Simulation summary

ordered Hf0.5Zr0.5O2 in No. 7, Co atom occupying a Hf lattice site, polar orthorhombic phase, Hf and Zr in alternate (001) planes, charge -3, spin 1, about C1 symmetry, nucleus: O with 1 Hf at 2.08 Å, 2 Zr at 2.11 to 2.17 Å and 1 Co at 2.35 Å, 2.35 Å from the atom with the most spin | r²SCAN on HSE06 geometries (remark: in a test radical the isotropic part was over 25% off the all-electron value) | isotropic hyperfine parameter a for ¹⁷O -12.4 MHz | anisotropic part b of the ¹⁷O hyperfine interaction (A∥ = a_iso + 2b) -2.29 MHz
monoclinic zirconium dioxide in No. 14, Tc atom occupying a Zr lattice site, charge -3, spin 1, about C1 symmetry, nucleus: O with 1 Tc at 1.98 Å and 2 Zr at 1.99 to 2.11 Å, 1.98 Å from the atom with the most spin | DD-PBE0 on HSE06 geometries (remark: this charge is never the stable one; the ground state is unsure) | isotropic hyperfine parameter a for ¹⁷O -2.32 MHz | anisotropic part b of the ¹⁷O hyperfine interaction (A∥ = a_iso + 2b) 3.35 MHz | eQV_zz/h at the ¹⁷O nucleus -1.48 MHz | net spin within the atom's Voronoi cell 0.104 electrons
corundum (aluminum oxide), Ga atom occupying an Al lattice site complexed with an interstitial Cu atom, charge +3, spin 1, about C1 symmetry, nucleus: O with 4 Al at 1.91 to 2.12 Å and 1 Cu at 1.92 Å, 1.92 Å from the atom with the most spin, the lower in isotropic coupling's size of 2 such | hybrid DFT (HSE06) | isotropic hyperfine parameter a for ¹⁷O -18.6 MHz | anisotropic part b of the ¹⁷O hyperfine interaction (A∥ = a_iso + 2b) -14.7 MHz | eQV_zz/h at the ¹⁷O nucleus -3.38 MHz | asymmetry of the EFG tensor 0.86 | net spin within the atom's Voronoi cell 0.154 electrons | s-projected spin magnetization within the atom's PAW sphere 0.006 electrons
monoclinic HfO2 in P21/c, Ba on Hf's site next to S on O's site, charge -1, spin 1/2, on the O site with 3 Hf at a mean 2.08 Å, about C1 symmetry, nucleus: O with 3 Hf at 2.06 to 2.25 Å and 1 S at 2.31 Å, 2.31 Å from the atom with the most spin | PBEsol on HSE06 geometries (remark: this charge is never the stable one) | isotropic hyperfine parameter a for ¹⁷O -42.2 MHz | anisotropic part b of the ¹⁷O hyperfine interaction (A∥ = a_iso + 2b) -43.3 MHz | eQV_zz/h at the ¹⁷O nucleus -2.85 MHz | net spin within the atom's Voronoi cell 0.270 electrons
zircon (ZrSiO4), F atom occupying an O lattice site complexed with a N atom occupying an O lattice site, charge -1, spin 1/2, about Cs symmetry, nucleus: O with 1 Si at 1.61 Å and 2 Zr at 2.19 to 2.21 Å, 2.21 Å from the atom with the most spin, mean of 2 alike | DD-PBE0 on HSE06 geometries (remark: this charge is never the stable one) | isotropic hyperfine parameter a for ¹⁷O 5.71 MHz | anisotropic part b of the ¹⁷O hyperfine interaction (A∥ = a_iso + 2b) -1.95 MHz | net spin within the atom's Voronoi cell 0.042 electrons
rock-salt magnesia, Mn atom occupying a Mg lattice site, charge +1, spin 2, about D4h symmetry, nucleus: O with 5 Mg at 2.08 to 2.10 Å and 1 Mn at 2.16 Å, 2.16 Å from the atom with the most spin, mean of 2 alike | PBEsol on HSE06 geometries | isotropic hyperfine parameter a for ¹⁷O -14.2 MHz | anisotropic part b of the ¹⁷O hyperfine interaction (A∥ = a_iso + 2b) -2.62 MHz | eQV_zz/h at the ¹⁷O nucleus -0.66 MHz | net spin within the atom's Voronoi cell 0.101 electrons
cubic yttria in No. 206, Ge atom occupying an Y lattice site complexed with a Zr atom occupying an Y lattice site, charge +1, spin 1/2, on the Y site with 6 O at a mean 2.28 Å and the Y site with 6 O at a mean 2.28 Å, about C1 symmetry, nucleus: O with 1 Ge at 1.84 Å and 3 Y at 2.33 to 2.44 Å, 1.84 Å from the atom with the most spin | PBEsol on HSE06 geometries (remark: this charge is never the stable one) | isotropic hyperfine parameter a for ¹⁷O -47.8 MHz | anisotropic part b of the ¹⁷O hyperfine interaction (A∥ = a_iso + 2b) -13.1 MHz | eQV_zz/h at the ¹⁷O nucleus -4.25 MHz | net spin within the atom's Voronoi cell 0.085 electrons
anatase titania, Ni atom occupying a Ti lattice site, charge +1, spin 1/2, about Cs symmetry, nucleus: O with 1 Ni at 1.84 Å and 2 Ti at 2.17 to 2.39 Å, with the most spin | PBEsol on HSE06 geometries (remark: a lower, rearranged state exists) | isotropic hyperfine parameter a for ¹⁷O -28.6 MHz | anisotropic part b of the ¹⁷O hyperfine interaction (A∥ = a_iso + 2b) -102 MHz | eQV_zz/h at the ¹⁷O nucleus -7.81 MHz | net spin within the atom's Voronoi cell 0.712 electrons
monoclinic gallium(III) oxide, Li atom occupying a Ga lattice site complexed with an interstitial Li atom, charge 0, spin 1/2, on the Ga site with 4 O at a mean 1.84 Å, about C1 symmetry, nucleus: O with 3 Ga at 1.85 to 1.99 Å, 2.5 Å from the atom with the most spin | PBEsol on HSE06 geometries (remark: a lower, rearranged state exists) | isotropic hyperfine parameter a for ¹⁷O -23.0 MHz | anisotropic part b of the ¹⁷O hyperfine interaction (A∥ = a_iso + 2b) -30.0 MHz | eQV_zz/h at the ¹⁷O nucleus 2.51 MHz | net spin within the atom's Voronoi cell 0.186 electrons
zircon-type hafnium orthosilicate, vanadium atom occupying a Hf lattice site, charge -1, spin 1, about Cs symmetry, nucleus: O with 1 Si at 1.62 Å, 1 V at 2.01 Å and 1 Hf at 2.20 Å, 2.01 Å from the atom with the most spin | PBEsol on HSE06 geometries | isotropic hyperfine parameter a for ¹⁷O 6.90 MHz | anisotropic part b of the ¹⁷O hyperfine interaction (A∥ = a_iso + 2b) -1.04 MHz | eQV_zz/h at the ¹⁷O nucleus 2.93 MHz | net spin within the atom's Voronoi cell 0.034 electrons
tetragonal STO in No. 140, Re atom occupying a Ti lattice site, charge +2, spin 1/2, about C1 symmetry, nucleus: O with 1 Re at 1.85 Å, 1 Ti at 2.16 Å and 2 Sr at 2.71 to 2.75 Å, 1.85 Å from the atom with the most spin | DD-PBE0 on HSE06 geometries (remark: some of the distortion may be the host's own) | isotropic hyperfine parameter a for ¹⁷O 1.46 MHz | anisotropic part b of the ¹⁷O hyperfine interaction (A∥ = a_iso + 2b) -1.62 MHz | eQV_zz/h at the ¹⁷O nucleus -0.87 MHz | net spin within the atom's Voronoi cell -0.014 electrons
hexagonal lanthana, Hf atom occupying a La lattice site complexed with a missing O atom, charge -2, spin 3/2, on the O site with 4 La at a mean 2.39 Å, about C3v symmetry, nucleus: O with 1 Hf at 2.02 Å and 3 La at 2.43 to 2.67 Å, 2.67 Å from the atom with the most spin, mean of 3 alike | DD-PBE0 on HSE06 geometries (remark: the ground state is unsure) | isotropic hyperfine parameter a for ¹⁷O -1.70 MHz | anisotropic part b of the ¹⁷O hyperfine interaction (A∥ = a_iso + 2b) -1.17 MHz | eQV_zz/h at the ¹⁷O nucleus -1.47 MHz | net spin within the atom's Voronoi cell 0.108 electrons
rutile stannic oxide in No. 136, Pt atom occupying a Sn lattice site, charge +1, spin 1/2, about D2h symmetry, nucleus: O with 1 Pt at 1.94 Å and 2 Sn at 2.16 Å, 1.94 Å from the atom with the most spin, mean of 2 alike | PBEsol on HSE06 geometries | isotropic hyperfine parameter a for ¹⁷O -7.74 MHz | anisotropic part b of the ¹⁷O hyperfine interaction (A∥ = a_iso + 2b) -26.9 MHz | eQV_zz/h at the ¹⁷O nucleus -5.82 MHz | net spin within the atom's Voronoi cell 0.176 electrons
rutile GeO2 in P42/mnm, Os on Ge's site, charge 0, spin 1, about D2h symmetry, nucleus: O with 2 Ge at 1.88 Å and 1 Os at 1.95 Å, 1.95 Å from the atom with the most spin, mean of 2 alike | r²SCAN on HSE06 geometries (remark: in a test radical the isotropic part was over 25% off the all-electron value) | isotropic hyperfine parameter a for ¹⁷O -4.02 MHz | anisotropic part b of the ¹⁷O hyperfine interaction (A∥ = a_iso + 2b) -4.98 MHz